LAK on r2SCAN geometries run on amorphous InGaZnO4 (cooled at 270 K/ps), In atom (neighbours O at 2.03, 2.03, 2.09 and 2.41 Å; nearest metal In at 2.83 Å; 3.02 Å from the defect) at an O vacancy holding one H (charge 0; as H on metal; the missing O was bonded to 1 In, 1 Ga and 1 Zn; nearest metals Zn at 1.4 Å, Ga at 2.0 Å, In at 3.0 Å, In at 3.2 Å and Ga at 3.3 Å) (remark: a learned potential made the glass; it may ionize in a larger cell; this form is never the stable one in HSE06) finished: s contribution to the local spin moment in the PAW sphere = 0.044 electrons, α minus β p-electron population in the atom's PAW sphere = 0.049 electrons, d spin density integrated over the atom's PAW sphere = 0.012 electrons